TaMo2C3 in P-6m2, -1.6% uniaxial strain along [0001] by PET-OMat-S (machine-learned potential) → energy relative to the unstrained cell 5.741 meV/atom, uniaxial stress, positive in tension -10.84 GPa
CuPt-ordered GaP0.5As0.5 by GFN1-xTB (tight binding) → lowest optical phonon at the zone centre (negative if imaginary) 58.85 cm⁻¹